compound	space group	system	functional	remark	result
La-substituted wurtzite GaN (16.7% cation-site substitution)	-	(0001) film, +1% biaxial strain, one Ga40La8N48 SQS, single-domain	DFT (LDA)	the same calculation in r2SCAN+rVV10 missed its lab check	piezoelectric constant d33,f of a clamped film (along its normal) 4.20 pm/V
WCl5 + CH3 → WCl4 + CH3Cl (abstraction, gas phase)	-	-	ωB97X-D3(BJ)	-	Hirshfeld charge on the W in the first product 0.48 e; C-Cl distance (new bond in the second product) 1.77 Å; C-Cl Mayer bond order (new bond in the second product) 0.97; Hirshfeld charge on the C in the second product -0.08 e
acetic acid molecule adsorbed on the bare (110) surface of RuO2	-	coverage 0.85 per nm², reacted: split into C2H3O2 (on Ru) and H (on O), 1 O-H bond opened	vdW-DF2	the same calculation in r2SCAN+rVV10 missed its lab check; other products may be lower	reactive adsorption energy from the gas (negative if exothermic) -2.32 eV
cubic Cu	#225	Ti_Cu + O_i defect complex, 108-site supercell, pair separation 1.82 Å, 4 common host neighbors, O coordinated by 5 Cu	DFT-r2SCAN	-	shortest O-Cu distance 2.01 Å
LiPd	P-6m2	-	RPBE + Boltzmann transport with electron-phonon scattering	the same calculation in r2SCAN missed its lab check	phonon-limited resistivity at 295 K (along a) 2.56 μΩ cm; phonon-limited resistivity at 295 K (along c) 9.20 μΩ cm; phonon-limited resistivity at 295 K (from the conductivity's mean over directions) 3.38 μΩ cm; electron mean free path at 295 K, as ρλ over the phonon-limited resistivity 36.8 nm
bare tungsten(110)	-	reaction SiMe2Cl2 → SiC2H6* + Cl* + Cl* (SiMe2Cl2 = dichlorodimethylsilane), cell footprint 1.13 nm²	r2SCAN+rVV10	this method missed its lab check on barriers	activation barrier (from the adsorbed state) 0.39 eV; transition-state energy (relative to the separated reactants) -0.44 eV
amorphous SiO2 with 2.1 OSiMe3 and 2.1 OH per nm²	-	surface C atom (bonded to 3 H, and to Mo of the adsorbate; 1.0 Å below the adsorbate-free surface's top heavy atom) beside reacted MoF6 (split into CH3F5Mo (with CH3 from the slab, with no bond to the surface) and F (on Si)), coverage 0.69 per nm²	PBEsol ΔSCF on r2SCAN+rVV10 geometries	its lab check passed, but had no case like this; one small patch, and a learned potential made the glass; the surface is metastable, as it has a lower form; other products may be lower	core-level C 1s binding energy (from the vacuum level of the adsorbate-free surface, calibrated to one measured line) 289.27 eV
AlN(0001) with three NH2 and one NH3 per four surface Al atoms	-	ethanol adsorbed, cell footprint 1.00 nm²	transition-state theory on rev-vdW-DF2//r2SCAN+rVV10	not checked against measurements; the polar slab has an unscreened field	log10 of the rate constant of molecular desorption in s⁻¹ (150 °C) 12.5
an isolated pair of neutral Rb and Au atoms	-	lowest electronic state found, the interaction energy over the bare nuclei's repulsion	scalar-relativistic r2SCAN	not checked against measurements	screening function (1.4 Å apart) 0.00139; screening function (1.5 Å apart) 0.000968; screening function (1.6 Å apart) 0.000662; screening function (1.8 Å apart) 0.000283; screening function (2 Å apart) 7.95e-05; screening function (2.2 Å apart) -3.77e-05
InGaZnO4 (amorphous, quench rate = 3 K/ps)	-	O atom (bonded to 1 In, 1 Ga and 2 Zn; 2.89 Å from the defect) at an O vacancy holding one H (charge -1; as H on metal; the missing O was bonded to 1 Ga and 2 Zn; nearest metals Ga at 1.8 Å, Zn at 2.0 Å, Zn at 2.7 Å, Ga at 3.0 Å and Ga at 3.3 Å)	HSE06 on r2SCAN geometries	such values missed their lab check; a learned potential made the glass; metals trap two of the electrons, and in HSE06 such forms are almost never as stable as charge +1; includes a lasting rearrangement of the glass	quadrupole coupling C_Q of ¹⁷O -2.39 MHz
diamond cubic Si	#227	interstitial Pt (Pt_i) diffusion, path: the lowest for long-range travel, charge 0	DFT-PBEsol	an unconfirmed saddle; the same calculation in r2SCAN missed its lab check	migration volume (positive if pressure raises the barrier) -4.8 Å³; slope of the migration barrier with tensile biaxial strain in the (001) plane (minimum over orientations) 29 meV/%; slope of the migration barrier with tensile biaxial strain in the (001) plane (maximum over orientations) 44 meV/%; slope of the migration barrier with tensile strain under uniaxial stress along [110] (minimum over orientations) 6 meV/%; slope of the migration barrier with tensile strain under uniaxial stress along [110] (maximum over orientations) 35 meV/%
clean (110) surface of GaAs	-	reaction P (adatom) + As (top layer) → P (top layer) + As (adatom) (an adatom's exchange into the top layer), cell cross-section 1.35 nm² parallel to the surface	transition-state theory on r2SCAN+rVV10	not checked against measurements; a lower path may exist	log10 of the rate constant of crossing the barrier in s⁻¹ (400 °C) 7.6; log10 of the rate constant of crossing the barrier in s⁻¹ (550 °C) 8.5; log10 of the rate constant of crossing the barrier in s⁻¹ (700 °C) 9.1